DFT results

Crystal  Space group  System  Method  Remark  Energy of substitution [eV]
hexagonal trivanadium tetrasulfide  No. 176  I-on-S substitution (4-fold site), site fraction 1/16  HSE06  doubtful: the cell isn't fully relaxed  1.44